DFT results

Task: estimate the MACE-MPA-0 (machine-learned potential) result for Cd6S2Se3Te in P31m.
Answer: energy of formation -0.6 eV per atom

Q: What does LAK give for ZnBa2SeO6 in Fm-3m (remark: doubtful: it includes the strain energy of another functional's geometry)?
A: The energy of formation is -2.0 eV per atom.

Q: What does LDA give for Sc2Sn5Ge in Amm2 (remark: doubtful: it includes the strain energy of another functional's geometry)?
A: The energy of formation is -0.3 eV per atom.

Q: What does HSE give for Li4RbK3Te4 in I4mm?
A: The energy of formation is -1.2 eV per atom.